| Compound | Space group | Case | Theory | Remark | Result |
|---|---|---|---|---|---|
| ZrAl | #63 | complex of a zirconium vacancy and carbon at an interstitial site (V_Zr–C_i) | r2SCAN | not checked against measurements; only metastable, as the same atoms are lower as a pair | defect formation energy relative to the lowest-energy C site at the Zr-rich limit where a native defect becomes spontaneous 4.15 eV; defect formation energy relative to the lowest-energy C site at the Al-rich limit where a native defect becomes spontaneous 2.81 eV; defect formation energy relative to the lowest-energy C site, with chemical potentials halfway between their extremes 3.48 eV |
| titanium disilicide (TiSi2) | #63 | complex of a titanium vacancy and carbon at an interstitial site (V_Ti–C_i) | PBEsol | not checked against measurements; only metastable, as the same atoms are lower as a pair | defect formation energy relative to the lowest-energy C site at the Ti-rich limit where a native defect becomes spontaneous 3.10 eV; defect formation energy relative to the lowest-energy C site at the Si-rich limit where a native defect becomes spontaneous 0.08 eV; defect formation energy relative to the lowest-energy C site, with chemical potentials halfway between their extremes 1.20 eV |
| platinum dialuminide (PtAl2) | #225 | added C atom, on a Pt site, having kicked out the Pt atom | PBEsol | not checked against measurements; a lower pair with a displaced host atom isn't counted | defect formation energy relative to the lowest-energy C site at the Pt-rich limit where a native defect becomes spontaneous 0.03 eV; defect formation energy relative to the lowest-energy C site at the Al-rich limit where a native defect becomes spontaneous 1.23 eV; defect formation energy relative to the lowest-energy C site, with chemical potentials halfway between their extremes 0.63 eV |
| Al3Ti | I4/mmm | interstitial C next to a vacancy of Al, vacancy on the 2b Al site, D022 structure | RPBE | not checked against measurements | defect formation energy relative to the lowest-energy C site at the Al-rich limit where a native defect becomes spontaneous 1.93 eV; defect formation energy relative to the lowest-energy C site at the Ti-rich limit where a native defect becomes spontaneous 1.34 eV; defect formation energy relative to the lowest-energy C site, with chemical potentials halfway between their extremes 1.64 eV |
| Al2Ti | #65 | rearranged defect that began as C on Al's site, initially on the 2b Al site, a < b | RPBE | not checked against measurements; a host atom left its site as it relaxed | defect formation energy relative to the lowest-energy C site at the Al-rich limit where a native defect becomes spontaneous 1.75 eV; defect formation energy relative to the lowest-energy C site at the Ti-rich limit where a native defect becomes spontaneous 1.05 eV; defect formation energy relative to the lowest-energy C site, with chemical potentials halfway between their extremes 1.40 eV |